DFT results

Calculations on a neutral Ga-on-P antisite in Ga4Al2PAs5 (R3) (48-atom cell, from the pure elements) with PBEsol (remark: doubtful) yield a defect formation energy of 2.3 eV.